Computed values

- 4H-SiC (P63mc), Pd on Si's site, 4H polytype, hexagonal (h) Si site, charge +2: DFT-r2SCAN displacement of Pd from the lattice site 0.02 Å